compound & case & functional & remark & local s spin magnetization inside the PAW sphere [electrons] & p-electron spin moment of the atom within its PAW sphere [electrons] & atomic d spin population ρd within the PAW radius [electrons] \\
\hline
low-density a-InGaZnO4 (ρ = 5.53 g/cm³) & In atom (neighbours O at 2.07, 2.10, 2.27, 2.39 and 2.44 Å; nearest metal Zn at 3.14 Å; 2.1 Å from the defect) with the most spin in its sphere at an O vacancy with one H 2.1 Å away (charge 0; as H on metal; the missing O was bonded to 2 In and 1 Zn; the metals nearest to the vacant site are In at 2.1 Å, In at 2.1 Å, Zn at 2.4 Å, Zn at 3.6 Å and Zn at 3.6 Å) & DFT (r2SCAN) & a learned potential made the glass; the structure isn't a minimum in HSE06; it may ionize in a larger cell; this form is never the stable one in HSE06 & 0.108 & 0.059 & 0.003 \\